- PtSc3Si2Zn3 (P-62m): BEEF-vdW D(E) averaged from about 0.2 eV below to about 0.2 eV above EF 0.401 states/eV per atom
- black phosphorus (P), -1.5% uniaxial strain along [100]: rVV10 D(E) averaged from about 0.2 eV below to about 0.2 eV above EF 0.025 states/eV per atom, E_strained − E_unstrained 2.275 meV atom⁻¹, uniaxial stress (tension positive) -2.402 GPa